DFT results

We ran DFT-r2SCAN on N_O defect near the interface between amorphous HfO2 and the amorphous In3GaZn2O8 beneath it (2.6 Å into the amorphous In3GaZn2O8 from interface 1) (remark: one site in one model; one charge is only metastable; the glass itself may hold the carrier; includes a wider rearrangement of the stack; its depth differs with its charge; the same calculation in HSE06 missed its lab check) and found that its E(+3/+2) − EV, with EV of amorphous In3GaZn2O8 is 1.24 eV.